## clean Ge(001)-2×1, reaction SiH4(g) → SiH3* + H* (dissociative adsorption; SiH3 goes to the Ge atom and H to the Ga atom) at the two atoms of one dimer (bare Ge and bare Ga), 2.56 nm² cell
HSE06-D3(BJ)//r²SCAN+rVV10 results
remark: r2SCAN+rVV10 missed its lab check on barriers
activation barrier (from the adsorbed state): 0.78 eV
transition-state energy (relative to the separated reactants): 0.35 eV
reverse barrier: 1.42 eV
overall barrier (largest rise from any state to a later one): 0.78 eV

## H:Si0.5Ge0.5(100)-2×1 (two H per dimer, one on each atom), reaction Si-H* + WF6 → Si-WF5* + HF (ligand exchange on a hydrogen-ended surface), lateral cell area of 1.22 nm²
transition-state theory on rev-vdW-DF2//r²SCAN+rVV10 results
remark: not checked against measurements; a higher saddle may lie on the way; one random arrangement of the alloy
log10 of the rate of crossing the barrier in s⁻¹ (from the gas at 1 Torr, per free site, 100 °C): -18.0
log10 of the rate of crossing the barrier in s⁻¹ (from the gas at 1 Torr, per free site, 200 °C): -13.9
log10 of the rate of crossing the barrier in s⁻¹ (from the gas at 1 Torr, per free site, 300 °C): -11.1
log10 of the rate of crossing the barrier in s⁻¹ (from the gas at 1 Torr, per free site, 400 °C): -9.2
log10 of the rate constant of crossing the barrier in s⁻¹ (from the adsorbed state, 100 °C): -10.7
log10 of the rate constant of crossing the barrier in s⁻¹ (from the adsorbed state, 200 °C): -5.9

## Cl dopant at the O site of amorphous In-Zn-O with cation ratio In:Zn = 5:1, O site with O–In bonds of 2.04, 2.07 and 2.11 Å before defect formation, ε_F at the CBM, μ = ½E(Cl2) and ½E(O2)
r2SCAN results
remark: a learned potential made the glass; not checked against measurements; one site in one model; in a larger cell the conduction band may take its electrons
formation energy (charge -1): 4.61 eV

## gaseous NH2F, name: fluoroamine
ωB97M-V//ωB97X-D3(BJ) results
vertical ionization energy: 11.48 eV

## 2H-WSe2, missing tungsten atom next to interstitial hydrogen, 2H polytype, at the measured lattice, charge -1, C2v symmetry, local vibrational mode: the highest of 3, an asymmetric W-H-W stretch
r2SCAN results
remark: the ground state's spin is unsure; may depend on the cell's size and k-points; rough, as the stretch pulls hard on its neighbours
harmonic wavenumber: 1284 cm-1
harmonic wavenumber (D in place of the defect's H): 910 cm-1

## reaction Al(CH3CH(CH2)CH3)2(CH3)* → Al(CH3CH(CH2)CH3)2* + CH3* on Al-terminated Al3Ta(110)
harmonic transition-state theory on optB88-vdW//rev-vdW-DF2 results
remark: the same calculation in rev-vdW-DF2 missed its lab check on barriers; a bond is so stretched that an adsorbate may be little more than its pieces
log10 of the forward rate constant in s⁻¹ (200 °C): 7.6
log10 of the forward rate constant in s⁻¹ (300 °C): 8.5
log10 of the forward rate constant in s⁻¹ (400 °C): 9.2

## monoclinic Ga2O3, interstitial arsenic, ground-state configuration along the migration path
HSE06 results
remark: a rival form or path lies close; not checked against measurements
relaxation volume (charge +3, Fermi level at the valence band top): 21.7 Å³
relaxation volume (charge +3, Fermi level at the conduction band bottom): 44.0 Å³

## MgO in Fm-3m, interstitial Ar
DD-RSH-CAM results
remark: the carriers may be the host's own; a lower state may be missing; a further charge may be stable; this method missed its lab check
lowest stable charge: 0.00 e